Al4AgCo3 [P3m1, trigonal], on the lattice of Co3CuAl4
functional: rVV10
density of states within about 0.2 eV of the Fermi level: 0.808 states/eV per atom
spin polarisation near the Fermi level: -36.20 %
shear modulus (Hill average): 52.17 GPa
Young's modulus (Hill average): 140.4 GPa
elastic constant C11: 229.0 GPa
elastic constant C12: 133.2 GPa

Hg4SSeTe2 [C2/m]
functional: vdW-DF2
density of states within about 0.2 eV of the Fermi level: 0.671 states/eV per atom

Rh2CrAg [P4/mmm, tetragonal], on the lattice of MgCrRh2
functional: PBEsol
density of states within about 0.2 eV of the Fermi level: 1.048 states/eV per atom
mean Fermi velocity: 2.098 10⁵ m/s
spin polarisation near the Fermi level: 48.29 %
largest spin moment on one atom: 1.548 μB

NbZr2Si2 [P4/mbm, tetragonal], -3.6% uniaxial strain along [110], other dimensions held
functional: SG4
density of states within about 0.2 eV of the Fermi level: 0.402 states/eV per atom
energy relative to the unstrained cell: 24.90 meV/atom
uniaxial stress, positive in tension: -12.94 GPa